Relaxed structures from a DFT study of CHCHC adsorbed on Ru(0001) precovered with 9.8 O per nm²

They can include metastable forms and reference structures, such as a clean host or a free molecule. Learned potentials proposed many of the starting structures, and made any amorphous part.

A slab (C3H2O10Ru64), relaxed in rev-vdW-DF2 with the first 32 atoms held:
79
Lattice="10.8425 0 0 -5.4212 9.3898 0 0 0 22.5" pbc="T T F"
Ru 0 1.565 6
Ru 2.711 1.565 6
Ru 5.421 1.565 6
Ru 8.132 1.565 6
Ru -1.355 3.912 6
Ru 1.355 3.912 6
Ru 4.066 3.912 6
Ru 6.777 3.912 6
Ru -2.711 6.26 6
Ru 0 6.26 6
Ru 2.711 6.26 6
Ru 5.421 6.26 6
Ru -4.066 8.607 6
Ru -1.355 8.607 6
Ru 1.355 8.607 6
Ru 4.066 8.607 6
Ru 1.355 0.783 8.138
Ru 4.066 0.783 8.138
Ru 6.777 0.783 8.138
Ru 9.487 0.783 8.138
Ru 0 3.13 8.138
Ru 2.711 3.13 8.138
Ru 5.421 3.13 8.138
Ru 8.132 3.13 8.138
Ru -1.355 5.477 8.138
Ru 1.355 5.477 8.138
Ru 4.066 5.477 8.138
Ru 6.777 5.477 8.138
Ru -2.711 7.825 8.138
Ru 0 7.825 8.138
Ru 2.711 7.825 8.138
Ru 5.421 7.825 8.138
Ru -0.007 1.544 10.233
Ru 2.726 6.261 10.231
Ru -1.362 8.599 10.224
Ru 1.352 8.608 10.241
Ru 2.689 1.571 10.254
Ru 5.421 1.569 10.325
Ru 8.125 1.572 10.257
Ru -1.37 3.905 10.254
Ru 1.362 3.928 10.311
Ru 4.055 3.928 10.264
Ru 6.783 3.906 10.252
Ru -2.724 6.26 10.306
Ru 0.02 6.268 10.299
Ru 5.409 6.257 10.262
Ru -4.072 8.619 10.261
Ru 4.063 8.606 10.325
Ru 4.076 0.787 12.421
Ru 6.772 0.784 12.395
Ru 9.484 0.752 12.447
Ru 0.022 3.107 12.383
Ru 2.7 3.132 12.405
Ru 5.424 3.105 12.432
Ru -1.35 5.539 12.393
Ru 6.78 5.478 12.424
Ru -2.701 7.806 12.419
Ru 2.704 7.811 12.41
Ru 5.407 7.833 12.411
Ru -0.054 7.868 12.381
Ru 1.322 0.791 12.477
Ru 8.092 3.136 12.514
Ru 1.283 5.437 12.533
Ru 4.017 5.494 12.476
C -1.294 3.936 13.609
O 1.342 8.607 13.632
O 8.096 1.496 13.686
O -0.021 1.571 13.707
O 2.731 1.601 13.654
O 4.035 3.875 13.657
O 6.732 3.936 13.717
O 2.667 6.279 13.698
O 5.429 6.302 13.654
O -4.086 8.555 13.663
O -1.36 8.593 13.689
C 0.058 5.775 14.161
C -1.039 4.97 14.547
H 0.324 6.623 14.804
H -1.702 5.214 15.385

A slab (C3H2O10Ru64), relaxed in rev-vdW-DF2 with the first 32 atoms held:
79
Lattice="10.8425 0 0 -5.4212 9.3898 0 0 0 22.5" pbc="T T F"
Ru 0 1.565 6
Ru 2.711 1.565 6
Ru 5.421 1.565 6
Ru 8.132 1.565 6
Ru -1.355 3.912 6
Ru 1.355 3.912 6
Ru 4.066 3.912 6
Ru 6.777 3.912 6
Ru -2.711 6.26 6
Ru 0 6.26 6
Ru 2.711 6.26 6
Ru 5.421 6.26 6
Ru -4.066 8.607 6
Ru -1.355 8.607 6
Ru 1.355 8.607 6
Ru 4.066 8.607 6
Ru 1.355 0.783 8.138
Ru 4.066 0.783 8.138
Ru 6.777 0.783 8.138
Ru 9.487 0.783 8.138
Ru 0 3.13 8.138
Ru 2.711 3.13 8.138
Ru 5.421 3.13 8.138
Ru 8.132 3.13 8.138
Ru -1.355 5.477 8.138
Ru 1.355 5.477 8.138
Ru 4.066 5.477 8.138
Ru 6.777 5.477 8.138
Ru -2.711 7.825 8.138
Ru 0 7.825 8.138
Ru 2.711 7.825 8.138
Ru 5.421 7.825 8.138
Ru -1.367 3.904 10.249
Ru 4.059 3.912 10.244
Ru 2.716 6.275 10.23
Ru -1.366 8.596 10.227
Ru -0.016 1.542 10.256
Ru 2.695 1.565 10.252
Ru 5.418 1.577 10.327
Ru 8.13 1.572 10.276
Ru 1.359 3.924 10.314
Ru 6.783 3.905 10.252
Ru -2.719 6.27 10.273
Ru 0.02 6.27 10.288
Ru 5.405 6.265 10.292
Ru -4.063 8.603 10.261
Ru 1.365 8.603 10.257
Ru 4.054 8.612 10.279
Ru 4.072 0.794 12.422
Ru 6.746 0.807 12.42
Ru 0.032 3.112 12.388
Ru 2.695 3.112 12.404
Ru 5.425 3.136 12.416
Ru -1.348 5.542 12.376
Ru 4.029 5.498 12.397
Ru 6.756 5.513 12.352
Ru -2.735 7.775 12.423
Ru 5.437 7.76 12.431
Ru -0.036 7.862 12.374
Ru 1.352 0.794 12.504
Ru 9.474 0.783 12.534
Ru 8.091 3.139 12.519
Ru 1.276 5.43 12.519
Ru 2.701 7.801 12.473
C -1.3 3.945 13.601
O 4.054 3.922 13.623
O 0.027 1.622 13.729
O 2.763 1.601 13.689
O 8.028 1.557 13.73
O 6.715 4.057 13.684
O 2.691 6.203 13.683
O -4.068 8.483 13.691
O 4.104 8.52 13.684
O -1.373 8.572 13.654
O 1.292 8.617 13.653
C 0.06 5.778 14.152
C -1.04 4.977 14.539
H 0.331 6.623 14.798
H -1.7 5.224 15.378

A slab (C3H2O10Ru64), relaxed in rev-vdW-DF2 with the first 32 atoms held:
79
Lattice="10.8425 0 0 -5.4212 9.3898 0 0 0 22.5" pbc="T T F"
Ru 0 1.565 6
Ru 2.711 1.565 6
Ru 5.421 1.565 6
Ru 8.132 1.565 6
Ru -1.355 3.912 6
Ru 1.355 3.912 6
Ru 4.066 3.912 6
Ru 6.777 3.912 6
Ru -2.711 6.26 6
Ru 0 6.26 6
Ru 2.711 6.26 6
Ru 5.421 6.26 6
Ru -4.066 8.607 6
Ru -1.355 8.607 6
Ru 1.355 8.607 6
Ru 4.066 8.607 6
Ru 1.355 0.783 8.138
Ru 4.066 0.783 8.138
Ru 6.777 0.783 8.138
Ru 9.487 0.783 8.138
Ru 0 3.13 8.138
Ru 2.711 3.13 8.138
Ru 5.421 3.13 8.138
Ru 8.132 3.13 8.138
Ru -1.355 5.477 8.138
Ru 1.355 5.477 8.138
Ru 4.066 5.477 8.138
Ru 6.777 5.477 8.138
Ru -2.711 7.825 8.138
Ru 0 7.825 8.138
Ru 2.711 7.825 8.138
Ru 5.421 7.825 8.138
Ru -1.351 3.913 10.246
Ru 5.434 6.263 10.234
Ru -1.371 8.622 10.224
Ru 4.09 8.622 10.215
Ru -0.022 1.557 10.26
Ru 2.723 1.563 10.256
Ru 5.395 1.554 10.253
Ru 8.152 1.555 10.278
Ru 1.354 3.895 10.251
Ru 4.07 3.935 10.292
Ru 6.776 3.925 10.277
Ru -2.722 6.263 10.257
Ru -0.015 6.274 10.282
Ru 2.723 6.26 10.273
Ru -4.063 8.605 10.327
Ru 1.337 8.608 10.293
Ru 1.356 0.771 12.418
Ru 6.78 0.783 12.412
Ru 2.715 3.136 12.351
Ru 5.411 3.142 12.412
Ru -0.008 3.167 12.4
Ru -1.333 5.443 12.41
Ru 1.37 5.424 12.404
Ru -2.689 7.828 12.418
Ru 2.661 7.811 12.412
Ru 5.405 7.805 12.42
Ru 9.477 0.731 12.472
Ru 4.064 0.765 12.466
Ru 8.154 3.128 12.521
Ru 3.982 5.412 12.517
Ru 6.737 5.492 12.469
Ru 0.058 7.784 12.495
O 0.047 1.575 13.638
O 2.683 1.632 13.649
O 5.424 1.577 13.644
O -2.679 6.288 13.645
O 8.109 1.493 13.687
O 6.716 3.922 13.677
O -1.249 3.967 13.728
O 5.365 6.263 13.677
C 1.427 7.028 13.744
O 4.052 8.529 13.672
O -1.334 8.565 13.684
C 2.732 5.026 14.134
C 1.691 5.903 14.572
H 2.908 4.145 14.77
H 1.022 5.616 15.394

A slab (C3H2O10Ru64), relaxed in rev-vdW-DF2 with the first 32 atoms held:
79
Lattice="10.8425 0 0 -5.4212 9.3898 0 0 0 22.5" pbc="T T F"
Ru 0 1.565 6
Ru 2.711 1.565 6
Ru 5.421 1.565 6
Ru 8.132 1.565 6
Ru -1.355 3.912 6
Ru 1.355 3.912 6
Ru 4.066 3.912 6
Ru 6.777 3.912 6
Ru -2.711 6.26 6
Ru 0 6.26 6
Ru 2.711 6.26 6
Ru 5.421 6.26 6
Ru -4.066 8.607 6
Ru -1.355 8.607 6
Ru 1.355 8.607 6
Ru 4.066 8.607 6
Ru 1.355 0.783 8.138
Ru 4.066 0.783 8.138
Ru 6.777 0.783 8.138
Ru 9.487 0.783 8.138
Ru 0 3.13 8.138
Ru 2.711 3.13 8.138
Ru 5.421 3.13 8.138
Ru 8.132 3.13 8.138
Ru -1.355 5.477 8.138
Ru 1.355 5.477 8.138
Ru 4.066 5.477 8.138
Ru 6.777 5.477 8.138
Ru -2.711 7.825 8.138
Ru 0 7.825 8.138
Ru 2.711 7.825 8.138
Ru 5.421 7.825 8.138
Ru 1.355 3.92 10.249
Ru 5.424 6.249 10.231
Ru -2.719 6.251 10.237
Ru 1.336 8.598 10.241
Ru 5.415 1.541 10.273
Ru -0.007 1.567 10.26
Ru 2.724 1.561 10.262
Ru 8.14 1.564 10.271
Ru -1.362 3.911 10.314
Ru 4.031 3.92 10.254
Ru 6.806 3.921 10.277
Ru -0.003 6.267 10.266
Ru 2.696 6.259 10.294
Ru -4.069 8.611 10.324
Ru -1.35 8.615 10.277
Ru 4.069 8.614 10.253
Ru 5.391 3.218 12.338
Ru 1.366 0.77 12.438
Ru -0.026 3.144 12.44
Ru 2.721 3.191 12.426
Ru -1.409 5.445 12.425
Ru 1.392 5.479 12.417
Ru 4.026 5.462 12.358
Ru 6.793 5.496 12.395
Ru -2.735 7.835 12.428
Ru 2.689 7.794 12.426
Ru 5.411 7.822 12.396
Ru 4.065 0.82 12.521
Ru 6.805 0.76 12.474
Ru 9.535 0.787 12.458
Ru 8.097 3.166 12.531
Ru 0.012 7.824 12.485
C 5.487 1.683 13.629
O 0.002 6.184 13.639
O 5.342 6.21 13.618
O 4.091 8.552 13.65
O 0.034 1.579 13.681
O 2.688 1.625 13.686
O 8.199 1.565 13.679
O 1.377 3.961 13.672
O -2.742 6.261 13.692
O 1.393 8.546 13.719
O -1.421 8.602 13.69
C 6.795 3.664 14.083
C 5.737 2.791 14.489
H 7.009 4.504 14.758
H 5.073 3.049 15.321
